[CCSD(T) with measured sublimation enthalpies] reaction Rh(hfac)(CO)2(g) + 4 H2(g) → Rh(s) + 3/2 CF3CHO(g) + 5/2 CO(g) + 3/2 CH4(g) + 3/2 HF(g), hfac: hexafluoroacetylacetonate: reaction enthalpy at 298 K = -1.01 eV
[ωB97M-V with measured sublimation enthalpies] reaction MoO2Br2(g) + CH3OH(g) → Mo(s) + HCHO(g) + O2(g) + 2 HBr(g) (remark: this method missed its lab check): reaction enthalpy at 298 K = 4.83 eV
[CCSD(T) with measured sublimation enthalpies] reaction Ir(cod)Cp(g) + 35/2 H2(g) → Ir(s) + 13 CH4(g), cod: 1,5-cyclooctadiene: reaction enthalpy at 298 K = -12.25 eV
[ωB97M(2) with measured sublimation enthalpies] reaction Ru(CH2CHCHCH2)(CO)3(g) + 3 CH3OH(g) → Ru(s) + CH2CHCHCH2(g) + 6 HCHO(g) (remark: the same calculation in ωB97M-V missed its lab check): reaction enthalpy at 298 K = 5.20 eV